Calculated properties

Q: What does PBEsol give for monoclinic Na3H3I2ClBr3 [Cm, No. 8]?
A: The direction-averaged optical dielectric constant is 3.067 and the directionally averaged long-wavelength refractive index is 1.751.

Task: estimate the AFQMC result for tetragonal NaCl2F [P4/mmm, No. 123].
Answer: E_coh 2.586 eV/atom

Task: estimate the PBEsol result for tetragonal SrAg2PbS4 [I-42m, No. 121] (-0.75% uniaxial deformation along [100]).
Answer: average volume per atom 22.7 A^3/atom

Q: What does Tersoff (force field) give for zinc-blende SiGe [F-43m] (+1.2% shear strain between [001] and [110])?
A: The energy relative to the unstrained structure is 0.666 meV per atom and the shear stress is 0.836 GPa.

Q: What does PET-MAD-S 1.6+D3(BJ) (machine-learned potential) give for triclinic Ga2Al2TeSe5 [P1, No. 1]?
A: The shear sound speed (polycrystalline) is 2.186 km/s and the Debye characteristic temperature from elastic data is 243.2 K.

Q: What does LDA give for cubic ScTi3N4 [Pm-3m, No. 221]?
A: The calculated electronic band gap is 0.00 eV.

Task: estimate the SevenNet-0 (machine-learned potential) result for Ga3AlAsSb3 [Pmm2] (+2.4% biaxial strain in the (100) plane, other dimensions held).
Answer: energy relative to the unstrained structure 10.13 meV per atom and half-trace of the in-plane stress tensor (compression negative) 2.257 GPa

Q: What does PBEsol give for VNb2CN2 [Amm2] (remark: without LO-TO splitting)?
A: The highest optical phonon frequency at Γ is 616 cm⁻¹.

Task: estimate the PBEsol result for cubic LiRhIn2 [Fm-3m, No. 225] (remark: doubtful: two programs disagree under PBEsol).
Answer: electron-phonon coupling strength λ 0.349

Q: What does HISS+SOC give for monoclinic PbGeO4 [P21/c, No. 14]?
A: The CBM effective mass is 0.19 m₀.

Q: What does mBEEF give for tetragonal Bi2VSbO8 [I-4, No. 82] (at 10 gigapascals)?
A: The average volume per atom is 12.5 A^3/atom.

Task: estimate the r²SCAN result for Pt2AgAu [P2/m] (+2% biaxial strain in the (001) plane).
Answer: min. optical phonon freq. at Γ (imag. as negative) 70.82 cm⁻¹